DFT results

When trigonal Zr₄Au₂C₃ in P3̄m1, #164 is calculated with r2SCAN, the bulk elastic modulus is 173 GPa.
We ran r2SCAN on triclinic V₄WMo₃O₂₂ in P1, #1 and found that its shear modulus is 31 GPa and its modulus of elasticity is 76 GPa.
We ran r2SCAN+rVV10, against HSE06's band edges on P substituting for Te in monoclinic Mg₂CdBe₂Te₅ in Cc, #9 and found that its ionisation energy of the P acceptor (E_A − E_VBM) is 0.46 eV and its ionization energy of the deepest defect level, measured from the nearer band edge is 0.46 eV.
We ran r2SCAN on orthorhombic Ho₂MgRu₂Si₃ in Cmcm, #63 (remark: 4f moments left out) and found that its net magnetization is 0.00 μ_B/atom.
When tetragonal Ba₂SrFe₂TiO₈ in P4/mmm, #123 is calculated with r2SCAN+U, the net magnetization is 0.00 μ_B/atom.
When a (010) slab of orthorhombic Y₂Co₃Al₉ in Cmcm, #63 (NSP calculation) is calculated with r2SCAN, the work function φ is 3.35 eV.
Measurements on SrSO4 (celestite, Pnma) find a shear modulus of 21.5 GPa (single crystal, 298 K, isotropic aggregate value). When SrSO4 in Cmcm is calculated with r2SCAN, the shear modulus is 24 GPa and the modulus of elasticity is 64 GPa.
When a (101) slab of orthorhombic Ni₄B₃ in Pnma, #62 (slab: large) is calculated with r2SCAN, the E_ads(N) from r2SCAN is -1.39 eV, the E_ads(O) from r2SCAN is -0.80 eV and the difference in adsorption energies (N minus O) at the r²SCAN level is -0.59 eV.
We ran r2SCAN+rVV10 on a neutral Cd-site vacancy in triclinic Hg₂Cd₅Zn₂Te₃Se₆ in P1, #1 and found that its change in net magnetic moment per vacancy is 0.00 Bohr magnetons.
We ran r2SCAN, against HSE06's band edges on a H interstitial in tetragonal CuBe₂AlTe₄ in I4̄2m, #121 and found that its position of the defect's donor level below E_CBM is 1.72 eV, its acceptor ionization energy ΔE_A from the valence band edge is 0.63 eV, its ionization energy of the deepest defect level, measured from the nearer band edge is 0.63 eV and its formation energy of H_i⁺ at the VBM is 1.41 eV.
We ran r2SCAN on a (001) slab of orthorhombic W₂NiOsB₂ in Pmn2₁, #31 (NSP calculation) and found that its surface energy σ is 3.25 J/m².
When tetragonal Mg₂TeS in P4̄m2, #115 is calculated with HSE06 with spin-orbit coupling where it matters, at 300 K, the HSE06 hole DOS mass is 0.76 m_0.
When orthorhombic LaLuO₃ is calculated with an estimate of Ce³⁺'s light (r2SCAN+U ΔSCF and a learned potential's force constants, scaled to measurement), the estimated photon energy of 5d → 4f emission from trivalent cerium is 3.53 eV.
We ran r2SCAN+rVV10 on a (101̄0) slab of rhombohedral KBa₆SrBi₃Te₃ in R3, #146 (remark: perhaps lowered by a distortion) and found that its surface energy σ is 0.60 J/m².
We ran r2SCAN on tetragonal Ni₂CuSi in I4/mmm, #139 and found that its E_hull (compound itself excluded from the hull) is 60 meV atom⁻¹ and its DOS at the Fermi level is 0.54 per eV per atom.
We ran r2SCAN on tetragonal Fe₉GaGe₂ in I4/mmm, #139 and found that its formation enthalpy is -0.04 eV per atom.